Calculated properties

When PdAg [P-6m2] is calculated with revTPSS, the resistivity–mean free path product in the basal plane is 7.676 10⁻¹⁶ Ω m² and the ρ<sub>0λ</sub> along c is 12.99 10⁻¹⁶ Ω m².
We ran r²SCAN on PdAgN<sub>2</sub> [R-3m] (fixed PdAgO<sub>2</sub> cell) and found that its resistivity–mean free path product in the basal plane is 9.665 10⁻¹⁶ Ω m² and its ρ<sub>0λ</sub> along c is 11.17 10⁻¹⁶ Ω m².
When Pd<sub>4</sub>AuCu [P4/mmm] is calculated with PBEsol, the resistivity–mean free path product in the basal plane is 6.700 10⁻¹⁶ Ω m², the ρ<sub>0λ</sub> along c is 8.587 10⁻¹⁶ Ω m², the Poisson's ratio (Hill) is 0.376, the v<sub>L</sub> (polycrystal) is 4.476 km/s, the aggregate shear-wave velocity V<sub>S</sub> is 1.996 km/s and the Θ<sub>D</sub> (elastic) is 275.4 K.
When Ca<sub>2</sub>CuZn<sub>3</sub> [R-3m] is calculated with PBEsol, the resistivity–mean free path product in the basal plane is 9.917 10⁻¹⁶ Ω m², the ρ<sub>0λ</sub> along c is 13.26 10⁻¹⁶ Ω m², the Poisson's ratio (Hill) is 0.281, the v<sub>L</sub> (polycrystal) is 4.421 km/s, the aggregate shear-wave velocity V<sub>S</sub> is 2.441 km/s and the Θ<sub>D</sub> (elastic) is 306.5 K.
When LiCuH [P4/mmm] (fixed LiPdH cell) is calculated with PBEsol, the resistivity–mean free path product in the basal plane is 8.457 10⁻¹⁶ Ω m² and the ρ<sub>0λ</sub> along c is 11.13 10⁻¹⁶ Ω m².
We ran r²SCAN on TiNiCu [I4mm] and found that its resistivity–mean free path product in the basal plane is 12.41 10⁻¹⁶ Ω m² and its ρ<sub>0λ</sub> along c is 19.41 10⁻¹⁶ Ω m².
We ran PBEsol on Hf2InC [R3m] and found that its resistivity–mean free path product in the basal plane is 15.60 10⁻¹⁶ Ω m² and its ρ<sub>0λ</sub> along c is 148.4 10⁻¹⁶ Ω m².
When Hf<sub>2</sub>RuPd [P4/mmm] is calculated with r²SCAN, the resistivity–mean free path product in the basal plane is 11.19 10⁻¹⁶ Ω m² and the ρ<sub>0λ</sub> along c is 6.977 10⁻¹⁶ Ω m².
We ran PBEsol on ZrVMo [P3m1] (on the lattice of ZrNbMo) and found that its resistivity–mean free path product in the basal plane is 10.19 10⁻¹⁶ Ω m² and its ρ<sub>0λ</sub> along c is 6.276 10⁻¹⁶ Ω m².
We ran PBEsol on PdGe [R-3m] and found that its resistivity–mean free path product in the basal plane is 8.552 10⁻¹⁶ Ω m² and its ρ<sub>0λ</sub> along c is 9.015 10⁻¹⁶ Ω m².
When PtRh [R-3m] is calculated with PBEsol, the resistivity–mean free path product in the basal plane is 3.516 10⁻¹⁶ Ω m² and the ρ<sub>0λ</sub> along c is 3.391 10⁻¹⁶ Ω m².
We ran r²SCAN on In2NiCu [P4/mmm] (on the lattice of Mg2NiCu) and found that its resistivity–mean free path product in the basal plane is 10.73 10⁻¹⁶ Ω m² and its ρ<sub>0λ</sub> along c is 12.17 10⁻¹⁶ Ω m².
We ran r²SCAN on TiCuAl2 [P4/mmm] and found that its resistivity–mean free path product in the basal plane is 15.55 10⁻¹⁶ Ω m² and its ρ<sub>0λ</sub> along c is 9.948 10⁻¹⁶ Ω m².
We ran PBEsol on MgLaSn [P6<sub>3</sub>/mmc] and found that its resistivity–mean free path product in the basal plane is 32.40 10⁻¹⁶ Ω m², its ρ<sub>0λ</sub> along c is 12.84 10⁻¹⁶ Ω m², its Poisson's ratio (Hill) is 0.219, its v<sub>L</sub> (polycrystal) is 4.267 km/s, its aggregate shear-wave velocity V<sub>S</sub> is 2.558 km/s and its Θ<sub>D</sub> (elastic) is 281.9 K.
When V<sub>2</sub>Ta<sub>3</sub> [R-3m] is calculated with PBEsol, the resistivity–mean free path product in the basal plane is 5.968 10⁻¹⁶ Ω m², the ρ<sub>0λ</sub> along c is 5.226 10⁻¹⁶ Ω m², the Poisson's ratio (Hill) is 0.377, the v<sub>L</sub> (polycrystal) is 4.496 km/s, the aggregate shear-wave velocity V<sub>S</sub> is 1.997 km/s and the Θ<sub>D</sub> (elastic) is 267.2 K.
We ran PBEsol on CaIn<sub>2</sub>Si<sub>2</sub> [P-3m1] and found that its resistivity–mean free path product in the basal plane is 39.13 10⁻¹⁶ Ω m², its ρ<sub>0λ</sub> along c is 76.67 10⁻¹⁶ Ω m², its Poisson's ratio (Hill) is 0.261, its v<sub>L</sub> (polycrystal) is 4.515 km/s, its aggregate shear-wave velocity V<sub>S</sub> is 2.567 km/s and its Θ<sub>D</sub> (elastic) is 295.8 K.